Calculated properties

Within DFT (r2SCAN), Nb3Fe4B7 (Cmcm) is found to have a Fermi-level DOS projected onto Nb 4d orbitals (per eV per Nb atom) of 0.40, a Fermi-level DOS projected onto Fe 3d orbitals (per eV per Fe atom) of 0.61 and a Fermi-level DOS projected onto B 2p orbitals (per eV per B atom) of 0.077.

Within DFT (r2SCAN), Ca6Ag5Sb (Immm) is found to have a Fermi-level DOS projected onto Ca 3d orbitals (per eV per Ca atom) of 0.43, a Fermi-level DOS projected onto Ag 4d orbitals (per eV per Ag atom) of 0.022, a Fermi-level DOS projected onto Sb 5s orbitals (per eV per Sb atom) of 0.015 and a Fermi-level DOS projected onto Sb 5p orbitals (per eV per Sb atom) of 0.14.

Within DFT (r2SCAN), NbFeAl (Imma) is found to have a Fermi-level DOS projected onto Nb 4d orbitals (per eV per Nb atom) of 0.87, a Fermi-level DOS projected onto Fe 3d orbitals (per eV per Fe atom) of 0.63 and a Fermi-level DOS projected onto Al 3p orbitals (per eV per Al atom) of 0.15.

Within DFT (r2SCAN), CuCr4SnSe8 (F-43m) is found to have a Fermi-level DOS projected onto Cu 3d orbitals (per eV per Cu atom) of 0.057, a Fermi-level DOS projected onto Cr 3d orbitals (per eV per Cr atom) of 0.39, a Fermi-level DOS projected onto Sn 5s orbitals (per eV per Sn atom) of 0.51, a Fermi-level DOS projected onto Sn 5p orbitals (per eV per Sn atom) of 0.082 and a Fermi-level DOS projected onto Se 4p orbitals (per eV per Se atom) of 0.16.

Sr3Au2Sn (P4/mmm) was studied in DFT (r2SCAN), where its Fermi-level DOS projected onto Sr 4d orbitals (per eV per Sr atom) equals 0.55, its Fermi-level DOS projected onto Au 5d orbitals (per eV per Au atom) equals 0.035, its Fermi-level DOS projected onto Sn 5s orbitals (per eV per Sn atom) equals 0.027 and its Fermi-level DOS projected onto Sn 5p orbitals (per eV per Sn atom) equals 0.48.

Within DFT (r2SCAN), ScIrGa (Pnma) is found to have a Fermi-level DOS projected onto Sc 3d orbitals (per eV per Sc atom) of 0.56, a Fermi-level DOS projected onto Ir 5d orbitals (per eV per Ir atom) of 0.34, a Fermi-level DOS projected onto Ga 4s orbitals (per eV per Ga atom) of 0.037 and a Fermi-level DOS projected onto Ga 4p orbitals (per eV per Ga atom) of 0.44.

Within DFT (r2SCAN), CaY2AgAu2Al3 (Amm2) is found to have a Fermi-level DOS projected onto Ca 3d orbitals (per eV per Ca atom) of 0.42, a Fermi-level DOS projected onto Y 4d orbitals (per eV per Y atom) of 0.86, a Fermi-level DOS projected onto Ag 4d orbitals (per eV per Ag atom) of 0.055, a Fermi-level DOS projected onto Au 5d orbitals (per eV per Au atom) of 0.084 and a Fermi-level DOS projected onto Al 3p orbitals (per eV per Al atom) of 0.47.

Within DFT (r2SCAN), Ba2Pd6SiSb (R-3m) is found to have a Fermi-level DOS projected onto Ba 5d orbitals (per eV per Ba atom) of 0.33, a Fermi-level DOS projected onto Pd 4d orbitals (per eV per Pd atom) of 0.24, a Fermi-level DOS projected onto Si 3p orbitals (per eV per Si atom) of 0.90, a Fermi-level DOS projected onto Sb 5s orbitals (per eV per Sb atom) of 0.067 and a Fermi-level DOS projected onto Sb 5p orbitals (per eV per Sb atom) of 0.24.